First-principles data

## gaseous AlBr3(C2H4), name: tribromo(ethylene)aluminium
ωB97M-V//ωB97X-D3(BJ) results
Br 4p contribution to the hole orbital after ionisation without geometry relaxation: 100 %
root-mean-square orbital radius r_rms of the electron removed by vertical ionization: 2.5 angstrom

## a-InGaZnO4, Ga atom (bonded to 5 O and 1 H; to 5 O without the defect; 1.84 Å from the defect) at an O vacancy holding two H (charge 0; as two H on metals; the missing O was bonded to 1 In, 1 Ga and 1 Zn; nearest metals Ga at 1.8 Å, Zn at 2.2 Å, In at 2.3 Å, Zn at 2.8 Å and Ga at 3.6 Å)
HSE06 on r²SCAN geometries results
remark: such values missed their lab check; a learned potential made the glass; includes a lasting rearrangement of the glass
C_Q (e²qQ/h) of ⁷¹Ga: -11.5 MHz

## dissociative electron capture by Cu(NH2) to form Cu + NH2⁻ in the gas phase
PBE0-D3(BJ)//ωB97X-D3(BJ) results
remark: not checked against measurements
0 K thermochemical limit for the reaction: 1.85 eV

## SrTiO3 [Pm-3m], cubic perovskite structure, in shear on (110) along [001], other stresses relaxed
r²SCAN results
remark: in r2SCAN the structure is unstable, or nearly so, even before it's strained
interatomic distance of the most elongated Sr-O neighbor pair at 38.5% applied shear strain: 3.158 angstrom
interatomic distance of the most elongated Sr-O neighbor pair at 42% applied shear strain: 3.230 angstrom
interatomic distance of the most elongated Sr-O neighbor pair at 45.5% applied shear strain: 3.305 angstrom
interatomic distance of the most elongated Sr-O neighbor pair at 49% applied shear strain: 3.382 angstrom
interatomic distance of the most elongated Sr-O neighbor pair at 52.5% applied shear strain: 3.458 angstrom

## substitutional N on the O site in amorphous In-Zn-O (In:Zn = 2:1), at an O site originally bonded to Zn at 1.87 Å, In at 2.04 Å, Zn at 2.05 Å
DD-PBE0 results
remark: a learned potential made the glass; not checked against measurements, and a related check on crystals missed; one site in one model
(+1/-1) thermodynamic transition level below the conduction band edge: 0.45 eV
(+1/-1) thermodynamic transition level above the valence band edge: 2.03 eV

## polar orthorhombic (Pca21) ZrO2, (111) film at +2% biaxial strain, uniform polarization reversal with oxygen crossing the cation planes, through Pbcm
r²SCAN results
remark: not checked against measurements
polarization reversal barrier: 162.0 meV per formula unit
half of the polarisation reversal 2P_s along the c-axis: 72.5 μC/cm2

## gaseous HfCpCl2
ωB97X-D3(BJ) results
dipole moment: 3.55 D

## α-cristobalite SiO2(101) surface with 2.4 OSi(CH3)3 and 2.4 OH groups per nm², F atom (in F3Si; bonded to Si; one of 3 alike) of reacted SiF4 (split into CH3F3Si (with CH3 from the slab, with no bond to the surface) and F (on Si)), coverage 0.61 per nm²
r²SCAN on r²SCAN+rVV10 geometries results
remark: one of several forms of this termination; other products may be lower
net Bader charge of the fluorine atom in the ground state: -0.84 e
Bader charge of F with the core hole (hole charge included): 0.00 e
Bader electron gain ΔN of the adsorbate in response to core ionization (overestimates the transferred charge): 0.18
initial-state F 1s CLS range over like atoms (max − min): 0.12 eV